Calculated properties

Formula  System  Functional  Remark  Mean Bader charge of added F bonded to 1 Ti [e]  d_F-Ti (avg.), added F bound to 1 Ti [Å]
initially bare tetragonal SrTiO3(001), TiO2-ended, after adsorbing 9.9 HF per nm²  1.21 nm² cell  r²SCAN+rVV10  a rebuilt layer, which a real surface needn't reach  -0.70  1.846